Simulation summary

Q: What does r²SCAN on HSE06 geometries give for substitutional Al on the Si site paired with substitutional N on the O site in alpha-quartz silica (charge 0, spin 1, about C1 symmetry, nucleus: Si with 3 O at 1.59 Å and 1 N at 1.77 Å, 1.77 Å from the atom with the most spin)?
A: The N↑ − N↓ in the atom's Voronoi cell is 0.001 electrons.

Q: What does r2SCAN give for a Ga atom (with a share of the trapped electrons; neighbours O at 1.77, 1.89, 1.90 and 1.92 Å; nearest metal Ga at 2.70 Å; 2.16 Å from the defect) at an O vacancy (charge 0; the missing O was bonded to 1 In, 2 Ga and 1 Zn; nearest metals Ga at 1.6 Å, In at 2.1 Å, Ga at 2.2 Å, Zn at 2.5 Å and Ga at 2.9 Å) in amorphous InGaZnO4 of low density (4.75 g/cm³) (remark: such values missed their lab check; a learned potential made the glass)?
A: The ⁷¹Ga NMR quadrupolar coupling parameter C_Q is -25.0 MHz and the EFG asymmetry parameter η is 0.72.